DFT results

DFT (LDA) gives BiSbO4 (Cm) (remark: doubtful) a hole conductivity effective mass (directional harmonic mean) of 1.250 m₀.

PET-OMat-S (machine-learned potential) gives trigonal B₆P₂AsSb₃ (P3m1, #156) a Hill shear modulus of 96.23 GPa, an isotropic Young's modulus in the Voigt–Reuss–Hill (VRH) scheme of 226.9 GPa, an elastic stiffness coefficient c11 of 251.2 GPa, an elastic stiffness coefficient c12 of 55.28 GPa, an elastic stiffness coefficient c13 of 41.88 GPa and an elastic stiffness coefficient c33 of 278.9 GPa.

MACE-MPA-0 (machine-learned potential) predicts that tetragonal Y₂Ga (I4/mmm, #139) has a compression modulus of 54 GPa.

vdW-DF3-opt1 gives monoclinic CsHF (C2/m, #12) (uniaxial strain ∥ [100]: -0.75%) a calculated energy band gap of 5.5 eV.

DFT-PBEsol gives trigonal AuPd₄In (P3m1, #156) a product of resistivity and electron mean free path in the ab plane of 8.852 10⁻¹⁶ Ω m², a ρ0λ along c of 17.07 10⁻¹⁶ Ω m², a Poisson's ratio νH in the Hill approximation of 0.396, a vL (polycrystal) of 4.085 km s⁻¹, a shear sound speed (polycrystalline) of 1.695 km s⁻¹ and an elastic-constant Debye temperature TD of 226.8 K.

DFT-PBEsol predicts that Mg2GaSbN4 (Pmn21) has a Hill shear modulus of 67.85 GPa, an isotropic Young's modulus in the Voigt–Reuss–Hill (VRH) scheme of 174.7 GPa, a highest Γ-point phonon frequency of the simulation cell of 692.2 cm⁻¹, a Poisson's ratio νH in the Hill approximation of 0.288, a vL (polycrystal) of 6.901 km s⁻¹ and a shear sound speed (polycrystalline) of 3.768 km s⁻¹.

DFT-PBEsol gives orthorhombic La₂ScSi₂ (Immm, #71) a compression modulus of 69 GPa.

MACE-MPA-0 (machine-learned potential) gives orthorhombic Rb₂K₃AgO₂Te (Pmm2, #25) a shear sound speed (polycrystalline) of 1.841 km s⁻¹ and an elastic-constant Debye temperature TD of 191.7 K.

DFT (r2SCAN) gives rhombohedral SrAl₂TiO₆ (R3̄, #148) (using the BaAl₂TiO₆ cell parameters) a mean NN distance of 1.981 Å and an average distance from the Sr site to its 6 nearest neighbors of 2.668 Å.

hybrid DFT (HSE06) gives orthorhombic CuAuMg₆Zn₄ (Imm2, #44) a calculated energy band gap of 0.0 eV.

DFT (r2SCAN) gives Pd7Hg (Fm-3m) (remark: without LO-TO splitting) a highest-frequency Γ mode without LO–TO splitting of 211 cm⁻¹.

rMS-RPBEl gives tetragonal LuZrTi₄Co₆ (I4/mmm, #139) a mean density of states in a window of roughly ±0.4 eV centred on EF of 0.556 states/eV per atom, a spin polarization near EF of 50.53 % and a largest local magnetic moment (spin contribution) of 1.254 μ_B.